DFT results

compound; symmetry; system; theory; remark; result
fluorite-type CuAl2; -; -; rSCAN; -; electronic DOS in a window of about ±0.4 eV centered on the Fermi energy 0.262 states/eV per atom
NiPd; R-3m; Co incorporated on the Ni sublattice, Co doping level: 25%; LDA; -; "electronic DOS in a window of about ±0.4 eV centered on the Fermi energy 1.374 states/eV per atom; spin polarisation in the vicinity of the Fermi level -63.38 %; cell spin magnetic moment 5.384 μ_B; maximum local spin moment 1.974 μ_B"
TaFeLaKO6; P4mm; -; PBEsol; not the ground state; "electronic DOS in a window of about ±0.4 eV centered on the Fermi energy 0.303 states/eV per atom; spin polarisation in the vicinity of the Fermi level -46.42 %; maximum local spin moment 2.651 μ_B"
PtVTi2; Fm-3m; Zn incorporated on the Pt sublattice, substituted fraction x = 1/8; r2SCAN; -; "electronic DOS in a window of about ±0.4 eV centered on the Fermi energy 0.765 states/eV per atom; spin polarisation in the vicinity of the Fermi level -56.33 %; cell spin magnetic moment 9.912 μ_B; maximum local spin moment 1.932 μ_B"
Ta4CN; P21/m; -; LDA; -; electronic DOS in a window of about ±0.4 eV centered on the Fermi energy 0.366 states/eV per atom
Si5C3Ge2; Cm; -; PBEsol; -; electronic DOS in a window of about ±0.4 eV centered on the Fermi energy 0.174 states/eV per atom
pyrite-type palladium disulfide; Pa-3; -; LAK; doubtful: the average over energy may be far from the value at the Fermi level itself, and can even change the other way; electronic DOS in a window of about ±0.4 eV centered on the Fermi energy 0.556 states/eV per atom
ordered W0.25Mo0.75N; P-3m1; neutral N vacancy (next to 3 Mo and 3 W), 32-atom simulation cell; PBEsol; -; electronic DOS in a window of about ±0.4 eV centered on the Fermi energy 0.419 states/eV per atom
rock salt hafnium nitride; Fm-3m; -; PBE; -; electronic DOS in a window of about ±0.4 eV centered on the Fermi energy 0.293 states/eV per atom
HfZr2CN2; P3m1; -; PBEsol; -; electronic DOS in a window of about ±0.4 eV centered on the Fermi energy 0.280 states/eV per atom
Mn2PdNi; I4/mmm; -; PBE; not the ground state; "electronic DOS in a window of about ±0.4 eV centered on the Fermi energy 0.588 states/eV per atom; spin polarisation in the vicinity of the Fermi level -29.35 %; maximum local spin moment 3.634 μ_B"
Ti6NbN7; R-3m; C substituting for N (site 1 of 4), 14.3% C; LDA; -; electronic DOS in a window of about ±0.4 eV centered on the Fermi energy 0.422 states/eV per atom
TaNbC2; R-3m; Mo substituting for Nb, 1 in 7; vdW-DF; -; electronic DOS in a window of about ±0.4 eV centered on the Fermi energy 0.341 states/eV per atom
Si4Ge3C; P3m1; -; LDA; -; electronic DOS in a window of about ±0.4 eV centered on the Fermi energy 0.134 states/eV per atom
Ga4C; R-3m; neutral Ga vacancy (4-fold site), 30-atom simulation cell; PBEsol; -; electronic DOS in a window of about ±0.4 eV centered on the Fermi energy 0.302 states/eV per atom
Ru2Ti4C3N3; Pm; -; PBE; doubtful; electronic DOS in a window of about ±0.4 eV centered on the Fermi energy 0.372 states/eV per atom
PtHfSi2; Pmc21; Au incorporated on the Pt sublattice, (010) biaxial strain ε_∥ = -1.2% (ordered-cell indexing), 25% Au; LDA; doubtful: the average over energy may be far from the value at the Fermi level itself, and can even change the other way; electronic DOS in a window of about ±0.4 eV centered on the Fermi energy 0.476 states/eV per atom
TaWSSe3; P3m1; neutral Ta vacancy, 24-atom cell; PBE+D3(BJ); -; electronic DOS in a window of about ±0.4 eV centered on the Fermi energy 0.298 states/eV per atom
InAlNSb; R3m; Te substituting for Sb, 1 in 7; PBE; -; electronic DOS in a window of about ±0.4 eV centered on the Fermi energy 0.234 states/eV per atom
Ti3Co3GeSi2; P31m; neutral Ti vacancy, 27-atom cell; LDA; -; electronic DOS in a window of about ±0.4 eV centered on the Fermi energy 0.741 states/eV per atom
HfZrCSi; Pmc21; -; PBE; -; electronic DOS in a window of about ±0.4 eV centered on the Fermi energy 0.283 states/eV per atom
NiPdGe2; Pmn21; neutral Ni self-interstitial, 32-atom simulation cell; PBEsol; -; electronic DOS in a window of about ±0.4 eV centered on the Fermi energy 0.311 states/eV per atom
Si2CGe; Pmn21; -; PBE; -; electronic DOS in a window of about ±0.4 eV centered on the Fermi energy 0.099 states/eV per atom
ordered Sn1.5Ge0.5C; P3m1; B incorporated on the C sublattice (site 1 of 4), B doping level: 25%; rev-vdW-DF2; -; electronic DOS in a window of about ±0.4 eV centered on the Fermi energy 0.179 states/eV per atom
Os4Al13; C2/m; Sn incorporated on the Al sublattice (site 1 of 7), Sn doping level: 3.85%; PBE; -; electronic DOS in a window of about ±0.4 eV centered on the Fermi energy 0.221 states/eV per atom
lautite (CuAsS); -; neutral As self-interstitial, 24-atom simulation cell; LDA; doubtful; electronic DOS in a window of about ±0.4 eV centered on the Fermi energy 0.193 states/eV per atom
ordered Sn0.25Si0.75; Pmma; Ga incorporated on the Sn sublattice, Ga doping level: 25%; SCAN; -; electronic DOS in a window of about ±0.4 eV centered on the Fermi energy 0.062 states/eV per atom
Ru3LaSi2; P6/mmm; -; SCAN; -; electronic DOS in a window of about ±0.4 eV centered on the Fermi energy 0.776 states/eV per atom
Al4ThC4; I4/m; Zn incorporated on the Al sublattice, substituted fraction x = 1/12; PBEsol; -; electronic DOS in a window of about ±0.4 eV centered on the Fermi energy 0.263 states/eV per atom
C15 Pd2Ca; -; -; PBEsol; -; electronic DOS in a window of about ±0.4 eV centered on the Fermi energy 0.504 states/eV per atom
MnCaSi; P4/nmm; Fe incorporated on the Mn sublattice, Fe doping level: 25%; PBE; -; "electronic DOS in a window of about ±0.4 eV centered on the Fermi energy 0.672 states/eV per atom; spin polarisation in the vicinity of the Fermi level -19.72 %; cell spin magnetic moment 7.51 μ_B; maximum local spin moment 2.244 μ_B"
cubic titanium carbide; -; Bi incorporated on the Ti sublattice, substituted fraction x = 1/16; r2SCAN; -; electronic DOS in a window of about ±0.4 eV centered on the Fermi energy 0.191 states/eV per atom